First-principles data

1. Mg2ZnSTe2 (space group No. 156), point defect V_{Te}[0] (next to 4 Mg), 24-atom cell, from the pure elements: DFT-PBE formation energy 3.18 eV
2. WVS3Se (space group P3m1), neutral Se vacancy, 24-atom cell, from the pure elements: SevenNet-l3i5 (machine-learned potential) (remark: doubtful: it includes the strain energy of another functional's geometry) formation energy 1.85 eV
3. TaTiSi2 (space group No. 166), point defect O_{i}[0], 28-atom cell: DFT-PBE density of states N(E) averaged over approximately EF ± 0.4 eV 0.521 states/eV per atom
4. SiO2, film, in (0001) orientation,, about 7 Å thick, with S for the outermost O: HSE06@PBE E_vac − E_CBM 3.93 eV
5. MgGa2GeN4 (space group I-4), neutral Mg-on-Ge antisite, 32-atom cell: DFT-PBEsol average outward displacement of the defect's nearest neighbors 0.156 Å, max. displacement of host atoms 0.156 Å
6. WS2 (space group P63/mmc), sheet, 2 layers: PBE+D3(BJ) electron effective mass 0.60 m_e
7. ZnGeN2 (0 1 0) (space group No. 14), 6.4 Å film: HSE06@PBE valence band maximum below the vacuum level 6.76 eV
8. RuB2-type OsB2, point defect H_{i}[0], 24-atom cell, B-rich: DFT (r2SCAN) formation energy 1.90 eV
9. Ni, (111) film, about 12 Å thick, with Cu for the outermost Ni: DFT-PBE mean NN distance 2.484 Å, separation of the outermost nuclei along the surface normal 10.24 Å, distance from a substituent to the closest unsubstituted atom of the slab 2.529 Å
10. Ge2N2O (0 1 0) (space group No. 36), 5.8 Å film: DFT-PBE mean NN distance 1.774 Å, film thickness t from the outermost nuclear positions 4.383 Å, shortest interatomic distance 1.738 Å
11. NdO (space group Fm-3m), (001) surface, 5.0 Å film: DFT-PBEsol (remark: doubtful: it includes the strain energy of another functional's geometry) specific surface energy 1.18 J/m²
12. rutile ZnF2 (space group P42/mnm), (110) surface, 6.7 Å film: HSE06@PBE E_vac − E_CBM 4.62 eV
13. Ag, film, in (0001) orientation,, about 7 Å thick, with Au for the outermost Ag: PBEsol+D3(BJ) theoretical energy gap 0.00 eV
14. beta-SrSi2 (space group I41/amd), (110) surface, 7.9 Å film: SevenNet-0 (machine-learned potential) specific surface energy 0.48 J/m²
15. Ru (space group Fm-3m), (111) surface, 4.4 Å film: DFT-PBE electron work function 5.02 eV; vs measured: Ru (P63/mmc): work function = 4.6 eV (metallic Ru on electrode surface)
16. GeSiO4 (space group No. 4): DFT (r2SCAN) theoretical direct band gap 4.981 eV